DFT results

LaCuO3 [P2_1/c, No. 14], neutral La vacancy (V_La), 40-atom host supercell
functional: HSE06
remark: doubtful: the cell isn't fully relaxed
calculated width of the largest electronic gap close to E_F: 1.520 eV
calculated HOMO-LUMO energy gap ΔE_HL: 1.520 eV
net spin magnetisation per cell: 3 μ_B
max. atomic spin moment m_s: 0.804 μ_B

Zn2Si3O8 [C2/m, No. 12], neutral O vacancy (V_O) (next to 3 Si and 1 Zn), 39-atom host supercell
functional: HSE06
calculated width of the largest electronic gap close to E_F: 4.150 eV
calculated HOMO-LUMO energy gap ΔE_HL: 4.150 eV

Rb2Zn2OS2 [C2/m, No. 12]
functional: PBEsol
calculated width of the largest electronic gap close to E_F: 2.301 eV
calculated HOMO-LUMO energy gap ΔE_HL: 2.301 eV

Sc2S2Se [Immm, No. 71]
functional: LDA
calculated width of the largest electronic gap close to E_F: 1.095 eV
calculated HOMO-LUMO energy gap ΔE_HL: 1.095 eV

Cd5ZnS2Te4 [Pm, No. 6], neutral native Zn interstitial (Zn_i), 24-atom host supercell
functional: HSE06
calculated width of the largest electronic gap close to E_F: 0.724 eV

Ge2Sb4S3Te5 [Cm], P substituting for S (site 1 of 3), 1 in 9
functional: optPBE-vdW
calculated width of the largest electronic gap close to E_F: 0.231 eV
calculated HOMO-LUMO energy gap ΔE_HL: 0.000 eV

WMo3Se4Te4 [Pmm2, No. 25], neutral Se vacancy (V_Se) (next to 3 Mo), 24-atom host supercell
functional: RS-DDH
calculated width of the largest electronic gap close to E_F: 0.479 eV
calculated HOMO-LUMO energy gap ΔE_HL: 0.479 eV

CrMnSb2O8 [Cmmm, No. 65]
functional: HSE06
remark: not the ground state
calculated width of the largest electronic gap close to E_F: 2.003 eV
calculated HOMO-LUMO energy gap ΔE_HL: 2.003 eV
max. atomic spin moment m_s: 3.771 μ_B

ilmenite-type ZnSiO3 [R-3], Cr substituting for Si, 1 in 8
functional: PBEsol
calculated width of the largest electronic gap close to E_F: 1.602 eV
calculated HOMO-LUMO energy gap ΔE_HL: 0.000 eV

LuAl3C3 [P6_3/mmc, No. 194], neutral Lu vacancy (V_Lu), 56-atom host supercell
functional: HSE06
calculated width of the largest electronic gap close to E_F: 0.842 eV
calculated HOMO-LUMO energy gap ΔE_HL: 0.000 eV

Ba2RuH6 [Fm-3m]
functional: PBE0
calculated width of the largest electronic gap close to E_F: 3.947 eV
calculated HOMO-LUMO energy gap ΔE_HL: 3.947 eV

ReO3-type WO3
functional: mBJ
calculated width of the largest electronic gap close to E_F: 1.554 eV
calculated HOMO-LUMO energy gap ΔE_HL: 1.554 eV
measured: WO3 (monoclinic, P21/c): band gap = 2.8 eV